{"formula": "hexagonal ScLa3As5", "sg": "No. 193", "xc": "PBE", "formation energy per atom [eV atom⁻¹]": -1.3}
{"formula": "rhombohedral WCrO3F3", "sg": "No. 146", "xc": "r2SCAN+U", "volume [A^3/atom]": 13}
{"formula": "orthorhombic CoWSi", "sg": "No. 62", "case": "spin-restricted", "xc": "r²SCAN", "K0 [GPa]": 283}
{"formula": "orthorhombic Ag2Li2GeS4", "sg": "No. 68", "xc": "r²SCAN", "volume [A^3/atom]": 23}
{"formula": "TiSnSe3", "sg": "Pnma", "xc": "HSE06", "calculated direct gap Eg^dir [eV]": 0.64}
{"formula": "orthorhombic Fe2RbS3", "sg": "No. 63", "xc": "r²SCAN", "maximum on-site magnetic moment [Bohr magnetons]": 3.09, "saturation magnetization [T]": 0.00, "energy change from FM to the most stable non-FM ordering [meV per magnetic atom]": -531}
{"formula": "monoclinic Sr2Ga2B4O11", "sg": "No. 5", "xc": "r²SCAN", "formation energy per atom [eV atom⁻¹]": -2.6}
{"formula": "monoclinic La3TeS2Br3", "sg": "No. 11", "xc": "r2SCAN+D4", "volume [A^3/atom]": 32}
{"formula": "orthorhombic IrEuSi", "sg": "No. 62", "xc": "r²SCAN", "shear elastic modulus [GPa]": 52, "modulus of elasticity [GPa]": 136}
{"formula": "tetragonal YOBr (yttrium oxide bromide)", "sg": "No. 129", "xc": "r2SCAN+rVV10", "ρ [g cm⁻³]": 5.08, "formation energy ΔEcp relative to the most competing phases [meV atom⁻¹]": -109, "crystal binding energy relative to isolated atoms [eV atom⁻¹]": 6.16}
{"formula": "monoclinic RbSbO2", "sg": "No. 15", "xc": "r2SCAN+rVV10", "shear elastic modulus [GPa]": 17, "modulus of elasticity [GPa]": 43}
{"formula": "Pb2Ni3O8", "sg": "C2/m", "xc": "r2SCAN+U", "formation energy per atom [eV atom⁻¹]": -0.9}